| formula | case | theory | remark | harmonic frequency [cm-1] | harmonic wavenumber after deuteration (H → D) [cm-1] |
|---|---|---|---|---|---|
| OH-terminated α-cristobalite SiO$_{2}$(101) with 4.9 single Si-OH groups per nm² | band of the Ru-C stretch of CH bonded to two C and Ru (mixed with the skeletal bend at CH bonded to two C and Ru; one mode per cell) at the reacting site after the step Ru(chd)(CO)3 → Ru(chd)(CO)2* + CO (chd = 1,3-cyclohexadiene), 1.6 nm² cell | r²SCAN+rVV10 | such values missed their lab check in r2SCAN+rVV10; the product may have lower forms; less sure, as it couples to atoms that were held | 438 | 404 |